{"formula": "Ba2MnFeO6", "sg": "C2", "xc": "r2SCAN+U", "formation energy [eV per atom]": -2.35}
{"formula": "Ra2SrTeO6", "sg": "I4/m", "xc": "DFT (PBEsol)", "formation energy [eV per atom]": -2.36}
{"formula": "LuVO3", "sg": "Pnma", "xc": "r2SCAN+rVV10", "formation energy [eV per atom]": -3.34}
{"formula": "NaHfI5", "sg": "C2/m", "xc": "r2SCAN meta-GGA", "formation energy [eV per atom]": -1.17}
{"formula": "SrMnZnGe2", "sg": "I-4m2", "xc": "r2SCAN meta-GGA", "formation energy [eV per atom]": -0.47}
{"formula": "OsRhAl2", "sg": "I4/mmm", "xc": "r2SCAN meta-GGA", "formation energy [eV per atom]": -0.83}
{"formula": "ZrTiRh2", "sg": "Fm-3m", "xc": "r2SCAN meta-GGA", "formation energy [eV per atom]": -0.75}
{"formula": "Fe3As", "sg": "P63/mmc", "xc": "r2SCAN meta-GGA", "formation energy [eV per atom]": -0.02}